Computed values

[DFT (r2SCAN)] In2GaAs2Sb (I-4m2), (100) surface, 6.4 Å film: electron affinity χ = 4.52 eV
[hybrid DFT (HSE06)] CsCuS (Cmcm), (100) surface, 10.5 Å film: electron affinity χ = 0.97 eV
[HSE06+D3] CuP2BiSe6 (#148), atomically thin sheet, 2 layers: electron affinity χ = 3.74 eV
[rVV10] AlPS4 (C2/m), sheet, 1 layer: electron affinity χ = 4.34 eV
[PBEsol+D3(BJ)] Zn2PbCs2S4 (#12), (010) surface plane, 6.1 Å film: electron affinity χ = 1.12 eV
[vdW-DF3-opt2] YSeO3F (#14), (001) surface plane, 10.6 Å film: electron affinity χ = 3.54 eV
[hybrid DFT (HSE06)] Na5HCl4 (R-3m), (11-20) surface, 3.9 Å film: electron affinity χ = 1.48 eV
[DFT (LDA)] In2SbBi (I-42d), (110) surface, 7.0 Å film: electron affinity χ = 4.37 eV